Calculated properties

r2SCAN ΔSCF on r2SCAN+rVV10 geometries run on hydroxylated α-quartz SiO2(0001) (9.7 geminal OH/nm²), N atom (in C3H10N, which has no bond to the surface; bonded to 2 H and 2 C; donating 2 H bonds to O) of reacted HNEtMe (turned into C3H10N (with H from the slab, with no bond to the surface)), coverage 0.70 per nm² (remark: its lab check passed, but had no case like this; other products may be lower) finished: N 1s core-electron binding energy (CEBE) from the adsorbate-free substrate's vacuum level on a scale anchored to one measured line = 406.67 eV
PBEsol ΔSCF on r2SCAN+rVV10 geometries run on β-Si3N4(0001) surface with 6.0 NH2 and 6.0 NH groups per nm², surface N atom (bonded to H and Si, and to Hf of the adsorbate; level with the adsorbate-free surface's top heavy atom) beside the adsorbed product of the step N-H* + N-Hf(NH2)3* → (N)2Hf(NH2)2* + NH3 (earlier: HfCl4 binds at N-H and loses Cl as HCl, then NH3 replaces the grafted group's Cl with NH2, releasing HCl (three times)), coverage 0.67 per nm² (remark: its lab check passed, but had no case like this; the product may have lower forms) finished: N 1s core-electron binding energy (CEBE) from the adsorbate-free substrate's vacuum level on a scale anchored to one measured line = 400.79 eV, ΔBE(N 1s) vs. the substrate peak = 0.24 eV